Simulation summary

[DFT-LDA] niobium dioxide (#12) (remark: doubtful: it includes the strain energy of another functional's geometry): energy relative to the I41/a structure = 60.83 meV/atom